Simulation summary

1. monoclinic HfO2, vacant O site adjacent to Sn replacing Hf, net charge +1, electron spin 1/2, host O site with 3 bonds to Hf averaging 2.08 Å, symmetry close to C1: PBEsol on HSE06 geometries (remark: this charge is never the stable one) total hafnium spin population 0.12 electrons, total oxygen spin population 0.52 electrons, total tin spin population 0.36 electrons